Calculated properties

YAlTe3 (yttrium aluminum telluride) (Ama2, #40) by r2SCAN+rVV10 → band gap pressure coefficient -45.1 meV/GPa, computed volume deformation potential of the band gap aV 0.72 eV, computed slope of the minimum direct gap vs. ln(V/V0) 0.81 eV, bulk modulus 15.9 GPa
hexagonal CsMgPO4·6H2O by r2SCAN+rVV10 → band gap pressure coefficient 144 meV/GPa, computed volume deformation potential of the band gap aV -7.17 eV, computed slope of the minimum direct gap vs. ln(V/V0) -7.16 eV, bulk modulus 49.7 GPa